Calculated properties

Nb3 O8 Ti1(010) surface [Cmmm], film thickness 3.5 Å | PBE | N(E) within ~0.2 eV of EF 0.634 states/eV per atom
B4 Co1 Mn1(110) surface [Pmm2], film thickness 9.4 Å | PBE (remark: doubtful) | N(E) within ~0.2 eV of EF 0.394 states/eV per atom
Mo1 S4 Zr1 [Pmmn], nanosheet, thickness 1 layer | PBE+D3(BJ) | N(E) within ~0.2 eV of EF 0.584 states/eV per atom
α-scandium(10-10) surface, film thickness 5.7 Å | PBE | N(E) within ~0.2 eV of EF 1.558 states/eV per atom
rock-salt columbium carbide | PBEsol | N(E) within ~0.2 eV of EF 0.360 states/eV per atom | mean Fermi velocity ⟨vF⟩ 8.202 10⁵ m/s
Cu1 Ni1(100) surface [C2/m], film thickness 8.1 Å | PBEsol | N(E) within ~0.2 eV of EF 1.169 states/eV per atom | electron spin polarization in an energy window around EF -58.55 % | highest spin magnetic moment among all atomic sites 0.363 μB
Hf1 N3 Nb1 Ti1(110) surface [I4mm], film thickness 8.7 Å | RPBE | N(E) within ~0.2 eV of EF 0.395 states/eV per atom
La1 P4 Y3(100) surface [I4/mmm], film thickness 11.6 Å | PBE (remark: doubtful) | N(E) within ~0.2 eV of EF 0.055 states/eV per atom
C1 N2 Nb2 Ti1(010) surface [Imm2], film thickness 4.3 Å | PBEsol | N(E) within ~0.2 eV of EF 0.581 states/eV per atom
Pb2 W1(0001) surface [P6_222], film thickness 5.1 Å | LDA | N(E) within ~0.2 eV of EF 1.032 states/eV per atom
NiAs-type PtSn | LDA | N(E) within ~0.2 eV of EF 0.371 states/eV per atom | mean Fermi velocity ⟨vF⟩ 9.556 10⁵ m/s
Hf1 S2 Se2 Sn1 [P2/m], nanosheet, 2 layers thick | LDA | N(E) within ~0.2 eV of EF 0.226 states/eV per atom
Ge1 Ni1 Pt1 Si1(110) surface [Pmm2], film thickness 4.7 Å | PBE | N(E) within ~0.2 eV of EF 0.289 states/eV per atom
Ag2 Al1 Mg1(110) surface [Fm-3m], film thickness 9.2 Å | PBE+D3(BJ) | N(E) within ~0.2 eV of EF 0.348 states/eV per atom
Ag1 Au1(11-20) surface [R-3m], film thickness 7.3 Å | PBE (remark: doubtful) | N(E) within ~0.2 eV of EF 0.364 states/eV per atom
titanium disulphide [P-3m1], nanosheet, 3 layers thick | PBE+D3(BJ) (remark: doubtful) | N(E) within ~0.2 eV of EF 0.148 states/eV per atom